Simulation summary

Task: estimate the rev-vdW-DF2 result for Mo(CH2CHCHCH2)3* on CO-precovered Mo(110), 9.1 CO nm⁻² (surface cell area 1.75 nm²) (remark: this method missed its lab check on clean surfaces; the program warned about an electronic state; includes a transfer of charge that depends on the cell, and is probably overstated; an adsorbed state may be short-lived; it binds differently on the clean surface).
Answer: change in E_ads with respect to the pristine surface (positive = less strongly bound) 5.58 eV

Task: estimate the RPBE//rev-vdW-DF2 result for the HCOOH adsorbate on Rh(111) precovered with ethylcyclopentadienyl at an areal density of 1.9 nm⁻² (surface cell area 1.57 nm²) (remark: the same calculation in rev-vdW-DF2 missed its lab check on clean surfaces; an adsorbed state may be short-lived; the clean surface's cell may differ in width).
Answer: change in E_ads with respect to the pristine surface (positive = less strongly bound) 0.36 eV

Task: estimate the rev-vdW-DF2 result for CH3CHI* on Ru(0001) with C5H5 preadsorbed at 1.9 nm⁻² (surface cell area 1.59 nm²) (remark: this method missed its lab check on clean surfaces; an adsorbed state may be short-lived; the clean surface's cell may differ in width).
Answer: change in E_ads with respect to the pristine surface (positive = less strongly bound) 0.13 eV

Task: estimate the rev-vdW-DF2 result for Al(CH3)2Cl* on Al–Sc-terminated Al3Sc(111) with 3.0 preadsorbed Cp groups per nm² (surface cell area 2.03 nm²) (remark: this method missed its lab check on clean surfaces; the surface itself rearranges; an adsorbed state may be short-lived; may include a further rebuilding of the surface; the clean surface's cell may differ in width).
Answer: change in E_ads with respect to the pristine surface (positive = less strongly bound) 0.54 eV

Task: estimate the optB88-vdW//rev-vdW-DF2 result for SiH3SiHSiH3 on NiSi(111) (Ni/Si termination) precovered by 1-dimethylamino-2-propoxide at 1.9 per nm² (1.54 nm² cell, dmap: 1-dimethylamino-2-propoxide) (remark: the same calculation in rev-vdW-DF2 missed its lab check on clean surfaces; the layer has a lower arrangement that the search missed; the clean surface's cell may differ in width).
Answer: change in E_ads with respect to the pristine surface (positive = less strongly bound) 0.29 eV

Q: What does RPBE//rev-vdW-DF2 give for (CH3)3CNH2 adsorbed on Ir(111) precovered with 3.1 acac per nm² (1.61 nm² cell, acac: acetylacetonate) (remark: the same calculation in rev-vdW-DF2 missed its lab check on clean surfaces; the layer rearranges into a higher form than its reference, and a lower one may exist; the layer has a lower arrangement that the search missed; the search may have missed a lower arrangement of the layer; the clean surface's cell may differ in width)?
A: The change in E_ads with respect to the pristine surface (positive = less strongly bound) is 2.55 eV.

Task: estimate the optB88-vdW//rev-vdW-DF2 result for SiHCl2 adsorbate on the Si-terminated (111) surface of CoSi2 precovered with 3.4 C₂H₅C₅H₄ per nm² (surface cell area 1.49 nm²) (remark: the same calculation in rev-vdW-DF2 missed its lab check on clean surfaces; the layer has a lower arrangement that the search missed; the clean surface's cell may differ in width).
Answer: change in E_ads with respect to the pristine surface (positive = less strongly bound) 0.18 eV

Task: estimate the optB88-vdW//rev-vdW-DF2 result for Si3H8(ads) on C54-TiSi2(111) (Si-term., 15.4 F/nm² preadsorbed) (surface cell area 1.36 nm²) (remark: the same calculation in rev-vdW-DF2 missed its lab check on clean surfaces; the surface itself rearranges; the layer rearranges into a lower form than its reference; an adsorbed state may be short-lived; it may split as it lands; the layer has a lower arrangement that the search missed; may include a further rebuilding of the surface; it binds differently on the clean surface).
Answer: change in E_ads with respect to the pristine surface (positive = less strongly bound) 0.24 eV